DFT results

Within RPBE, corundum-type In2O3 (remark: doubtful: it includes the strain energy of another functional's geometry) is found to have a formation energy of -1.41 eV per atom. In the lab, In2O3 (R-3c) shows a formation enthalpy of -925.92 kJ/mol (α, 298 K).

Within PBEsol, Si5C (No. 119) is found to have a formation energy of 0.23 eV per atom.

W2MoN3 (No. 155) was studied in PBE, where its formation energy equals -0.16 eV per atom.

Within PBEsol, Rh5Pt3 (No. 139) is found to have a formation energy of -0.01 eV per atom.

VZrTeS7 (No. 1) was studied in TPSS (remark: doubtful: it includes the strain energy of another functional's geometry), where its formation energy equals -0.58 eV per atom.

ordered Ge0.5Sn0.5O2 (No. 65) was studied in PBE (remark: doubtful: it includes the strain energy of another functional's geometry), where its formation energy equals -1.59 eV per atom.

Al4GaIn3P6As2 (No. 8) was studied in PBE, where its formation energy equals -0.41 eV per atom.

Within PBEsol, H4Pb2CuO4Cl2 (No. 99) is found to have a formation energy of -1.06 eV per atom.

SnGeSSe (R3m) was studied in LDA (remark: doubtful: it includes the strain energy of another functional's geometry), where its formation energy equals -0.34 eV per atom.

Within PBEsol, InGaSb2 (Cm) is found to have a formation energy of 0.00 eV per atom.

Co2ZnGe (Fm-3m) was studied in LDA, where its formation energy equals -0.16 eV per atom.

A freestanding sheet of W3S4Se2 (No. 8) (number of layers: 1) was studied in PBE+D3(BJ), where its formation energy equals -0.71 eV per atom.